DFT results

* rock salt GaN with Mg on 37.5% of the cation sites and W on 12.5% of the cation sites, stress-free, one quasi-random Ga24Mg18W6N48 cell: r2SCAN (remark: the same calculation in HSE06 missed its lab check) theoretical bandgap energy (counting any defect levels) 1.66 eV
* halite-structure MgO with 2 Zr and 2 vacancies on the Mg sublattice per 16 formula units, energetically most favorable arrangement found, stress-free cell (C2/m): LDA (remark: not checked against measurements) theoretical bandgap energy 3.86 eV
* AlN in the NaCl (B1) structure containing 16.7% calcium and 16.7% germanium on the metal sites, zero stress, one Al32Ca8Ge8N48 special quasirandom structure (SQS): r2SCAN+rVV10 (remark: the same calculation in HSE06 missed its lab check) theoretical bandgap energy (counting any defect levels) 2.18 eV
* perovskite (SrHfO3)_8 cell with Bi occupying 1 and Li occupying 1 of the Sr positions, min-energy config. found, stress = 0, SG Pm: DD-PBE0 on r2SCAN+rVV10 geometries (remark: not checked against measurements) theoretical bandgap energy 5.95 eV